DFT results

formula  symmetry  method  remark  heat of formation [eV atom⁻¹]
HfSnP2I2  Pm  MACE-MPA-0 (machine-learned potential)  doubtful: it includes the strain energy of another functional's geometry  -0.39
Zr2HfN3  Immm  LDA  doubtful: it includes the strain energy of another functional's geometry  -2.18